Simulation summary

Calculations on SnGeS2 (Pm) with mBEEF yield an electron effective mass m* of 0.32 m₀.